Substitutional Ti on the Hf site (TiHf) in MgHfFe4 (space group F-43m, cubic) (substituted fraction x = 1/4) was studied in r²SCAN (remark: doubtful), where its a-axis length equals 6.937 Å, its average nearest-neighbor distance at the 16-coordinate dopant site equals 2.895 Å and its per-atom volume change ΔV/V0 equals -1.821 %.

Substitutional Ag on the Au site (AgAu) in BaMgAu2Ga (space group I-4m2, tetragonal) (substituted fraction x = 1/10) was studied in r²SCAN, where its a-axis length equals 4.468 Å, its lattice constant c equals 12.06 Å, its average nearest-neighbor distance at the 5-coordinate dopant site equals 2.784 Å and its per-atom volume change ΔV/V0 equals 0.324 %.